{"compound": "a-InGaZnO (In:Ga:Zn = 4:1:1)", "system": "O atom (bonded to 3 In and 1 Zn; 2.63 Å from the defect) at an O vacancy holding two H (charge +2; as one H on metal and a hydroxyl; the missing O was bonded to 3 In and 1 Zn; nearest metals Zn at 1.9 Å, In at 2.1 Å, In at 2.2 Å, In at 2.4 Å and In at 3.6 Å)", "method": "DFT-r2SCAN", "remark": "not checked against measurements; a learned potential made the glass; without the cell's charged background, about 0.2 eV higher per unit of positive charge; with the core hole its sign may differ", "initial-state chemical shift of the O 1s binding energy from its mean in the defect-free film [eV]": 0.15, "ΔEB(O 1s, initial state) with respect to the same site in the defect-free cell [eV]": 0.33}
{"compound": "free-standing (010) slab of polar orthorhombic (Pca21) Hf0.5Zr0.5O2 with 6 cation layers", "system": "polar axis c, Hf and Zr in alternate planes, with 2 HF taken up on each face per 27 Å² cell", "method": "HSE06 on r2SCAN+rVV10 geometries", "remark": "not checked against measurements; sensitive to the arrangement of H; the k-mesh can miss a band edge", "ionization energy averaged over both surfaces [eV]": 8.84, "average electron affinity (EA) of the top and bottom surfaces [eV]": 3.07, "calculated band gap (counting any surface states) [eV]": 5.77}
{"compound": "ferroelectric Pca2_1 HfO2(001) film sandwiched between Ti-terminated TiN(111) electrodes under short-circuit conditions", "system": "8 cation planes thick, rock-salt TiN strained to fit the film, abrupt single-domain model, polarization counted from cubic fluorite", "method": "r2SCAN+rVV10", "remark": "the same calculation in HSE06 missed its lab check", "electron barrier Φe at the interface with negative bound polarization charge [eV]": 1.19, "electron SBH at the interface on the head side of the polarization vector [eV]": 1.19, "depth of the valence-band maximum below the electrode Fermi level (P away from the interface) [eV]": 3.78, "hole barrier Φh at the interface with positive bound polarization charge [eV]": 3.79}
{"compound": "a-InGaZnO (In:Ga:Zn = 5:1:6)", "system": "Zn atom (bonded to 4 O; 3.38 Å from the defect) at an O vacancy holding one H (charge +1; as H on metal; the missing O was bonded to 1 In and 3 Zn; nearest metals Zn at 1.8 Å, In at 2.1 Å, Zn at 2.4 Å, Zn at 2.4 Å and In at 3.6 Å)", "method": "DFT-r2SCAN", "remark": "such values missed their lab check; a learned potential made the glass", "QCC C_Q for Zn-67 [MHz]": 13.1, "EFG asymmetry parameter η": 0.64}